DFT results

1. initially bare Si(100), with buckled dimers (p(2×2)), after adding 13.5 F per nm², one impact of a neutral 25 eV Xe atom, incident along the normal, aimed at a point 0.1 Å from the highest Si atom, on a line that passes 1.30 Å from F 0.8 Å above the top and 1.50 Å from F 0.6 Å above the top, slab at 0 K: PBEsol on r2SCAN geometries (remark: not checked against measurements; the slab is thin for this impact; one trajectory, not a mean) lasting energy change (of the relaxed slab and whatever left it, at rest, over the untouched slab and the free projectile) 4.65 eV
2. β-Si₃N₄(0001) terminated by 6.0 NH₂ and 6.0 NH per nm², dosed with 2.7 HCl per nm², one impact of a neutral 50 eV Ar atom, incident along the normal, on a line that passes 1.67 Å from Cl 1.9 Å above the top and 1.51 Å from H 0.5 Å above the top, slab at 0 K: r2SCAN+rVV10 on r2SCAN geometries (remark: not checked against measurements; a longer run might end differently; one trajectory, not a mean) lasting energy change (of the relaxed slab holding the Ar and whatever left it, at rest, over the untouched slab and the free projectile) 11.97 eV
3. fluorinated monoclinic HfO₂(1̄11) at a coverage of 18.3 F nm⁻², one impact of a neutral 50 eV Xe atom, incident along the normal, aimed at a point 0.1 Å from the highest Hf atom, on a line that passes 0.54 Å from F 1.8 Å above the top and 0.10 Å from Hf at the top, slab at 0 K: PBEsol on r2SCAN geometries (remark: not checked against measurements; a longer run might end differently; one trajectory, not a mean; too near zero to tell its sign) lasting energy change (of the relaxed slab and whatever left it, at rest, over the untouched slab and the free projectile) 1.22 eV